Computed values

HfZrCo2As2 in P-4m2, on the lattice of HfZrIr2As2
functional: HSE06 hybrid DFT
frequency of the lowest Γ-point optical mode (negative values denote imaginary frequencies): 101.5 1/cm

NaRhCl6 in R-3, rhombohedral
functional: GGA-PBEsol
frequency of the lowest Γ-point optical mode (negative values denote imaginary frequencies): 78.24 1/cm

Al4PAsSb2 in R3m
functional: r2SCAN meta-GGA
frequency of the lowest Γ-point optical mode (negative values denote imaginary frequencies): 47.50 1/cm

MgTa2O6 (magnesium tantalate) in C2/m, monoclinic
functional: HSE06 hybrid DFT
frequency of the lowest Γ-point optical mode (negative values denote imaginary frequencies): -129.9 1/cm

Pd5AgS in P4/mmm, tetragonal
functional: HSE06 hybrid DFT
frequency of the lowest Γ-point optical mode (negative values denote imaginary frequencies): 66.26 1/cm

HfNb5 in C2/m, monoclinic
functional: r2SCAN meta-GGA
frequency of the lowest Γ-point optical mode (negative values denote imaginary frequencies): 93.04 1/cm

MgZnGeSe4 in I-4, tetragonal
functional: r2SCAN meta-GGA
frequency of the lowest Γ-point optical mode (negative values denote imaginary frequencies): 70.40 1/cm
average high-frequency dielectric constant: 5.696
long-wavelength refractive index n∞ averaged over polarisation directions: 2.387
extraordinary minus ordinary refractive index: 0.059

CsRbHOCl in P1, triclinic, biaxially strained by +0.75% in the (001) plane
functional: HSE06 hybrid DFT
frequency of the lowest Γ-point optical mode (negative values denote imaginary frequencies): 34.30 1/cm

Pb4GeSn3 in Cmm2, orthorhombic
functional: PET-MAD-S 1.6 (machine-learned potential)
frequency of the lowest Γ-point optical mode (negative values denote imaginary frequencies): 20.01 1/cm

Ge2SSeTe2 in P3m1
functional: rVV10
frequency of the lowest Γ-point optical mode (negative values denote imaginary frequencies): 17.91 1/cm

VPd2Pt in P4/mmm, tetragonal, biaxially strained by -0.8% in the (100) plane
functional: GGA-PBEsol
frequency of the lowest Γ-point optical mode (negative values denote imaginary frequencies): 122.2 1/cm

BaCu2O2 in I41/amd, tetragonal
functional: HSE06 hybrid DFT
frequency of the lowest Γ-point optical mode (negative values denote imaginary frequencies): 59.35 1/cm

MgZn4SeTe4 in R3m, rhombohedral
functional: PET-OMat-S (machine-learned potential)
frequency of the lowest Γ-point optical mode (negative values denote imaginary frequencies): 26.30 1/cm

HfTaIr4Zn2 in P4/mmm
functional: PET-OMat-S (machine-learned potential)
frequency of the lowest Γ-point optical mode (negative values denote imaginary frequencies): 84.55 1/cm

Sn3AsO4F3 in R3, rhombohedral, lattice parameters set to Sn3PO4F3 values
functional: r2SCAN meta-GGA
frequency of the lowest Γ-point optical mode (negative values denote imaginary frequencies): 61.84 1/cm
average high-frequency dielectric constant: 3.653
long-wavelength refractive index n∞ averaged over polarisation directions: 1.911
extraordinary minus ordinary refractive index: 0.023

Sr4GeSeI2 in P2/m, on the lattice of Sr4GeTeI2
functional: optB88-vdW
frequency of the lowest Γ-point optical mode (negative values denote imaginary frequencies): 40.72 1/cm

2H-chromium disulfide in P63/mmc, hexagonal, +3.6% shear deformation between [11-20] and [0001]
functional: DFT-LDA
frequency of the lowest Γ-point optical mode (negative values denote imaginary frequencies): 18.63 1/cm

AlSbO4 in P2/c, on the lattice of AlVO4
functional: r2SCAN meta-GGA
frequency of the lowest Γ-point optical mode (negative values denote imaginary frequencies): 190.1 1/cm
average high-frequency dielectric constant: 3.583
long-wavelength refractive index n∞ averaged over polarisation directions: 1.893

Sc6O in P-31m, trigonal, -4.5% [0001] uniaxial strain
functional: HSE06 hybrid DFT
frequency of the lowest Γ-point optical mode (negative values denote imaginary frequencies): 158.4 1/cm

Hf2RuZn in Fm-3m, cubic
functional: HSE06 hybrid DFT
frequency of the lowest Γ-point optical mode (negative values denote imaginary frequencies): 97.56 1/cm

TaAgAl in P4/nmm, tetragonal
functional: GGA-PBEsol
frequency of the lowest Γ-point optical mode (negative values denote imaginary frequencies): 74.63 1/cm

beta-Cu2HgI4 in I-42m
functional: r2SCAN meta-GGA
frequency of the lowest Γ-point optical mode (negative values denote imaginary frequencies): 36.75 1/cm

Ba2CaS3 in P-3m1, trigonal
functional: GGA-PBEsol
frequency of the lowest Γ-point optical mode (negative values denote imaginary frequencies): 67.90 1/cm
lattice thermal conductivity at 300 K, averaged over x, y and z: 3.363 W m-1 K-1
phonon thermal conductivity perpendicular to the c-axis at 300 K: 3.474 W m-1 K-1
c-axis component of the lattice thermal conductivity tensor at 300 K: 3.141 W m-1 K-1
average lattice thermal conductivity of the isotopically pure crystal at 300 K: 3.383 W m-1 K-1

GaAlP2 in R3m, rhombohedral, biaxially strained by +0.75% in the (0001) plane
functional: PET-OMAD-S (machine-learned potential)
frequency of the lowest Γ-point optical mode (negative values denote imaginary frequencies): 87.22 1/cm

Mg3Zn3S4Te2 in P3m1
functional: MACE-MPA-0 (machine-learned potential)
frequency of the lowest Γ-point optical mode (negative values denote imaginary frequencies): 17.05 1/cm

NaHHfF6 in P1
functional: GGA-PBEsol
frequency of the lowest Γ-point optical mode (negative values denote imaginary frequencies): 69.78 1/cm
average high-frequency dielectric constant: 2.029
long-wavelength refractive index n∞ averaged over polarisation directions: 1.425

SrAgSi3 in I4mm, tetragonal, biaxially strained by +2.4% in the (110) plane
functional: r2SCAN meta-GGA
frequency of the lowest Γ-point optical mode (negative values denote imaginary frequencies): 83.50 1/cm

Sn3Pb3Si2 in P3m1, trigonal
functional: GGA-PBEsol
frequency of the lowest Γ-point optical mode (negative values denote imaginary frequencies): 17.81 1/cm

Ga4BAs5 in I-4m2
functional: PET-OMat-S+D3(BJ) (machine-learned potential)
frequency of the lowest Γ-point optical mode (negative values denote imaginary frequencies): 55.88 1/cm

SnZrCl6 in R-3, +1.6% uniaxial strain along [0001]
functional: r2SCAN meta-GGA
frequency of the lowest Γ-point optical mode (negative values denote imaginary frequencies): 28.09 1/cm

CsAuF6 in R-3m
functional: PET-MAD-S 1.6 (machine-learned potential)
frequency of the lowest Γ-point optical mode (negative values denote imaginary frequencies): -56.72 1/cm

Ca6Se3O2 in C2/m, monoclinic
functional: GGA-PBEsol
frequency of the lowest Γ-point optical mode (negative values denote imaginary frequencies): 70.53 1/cm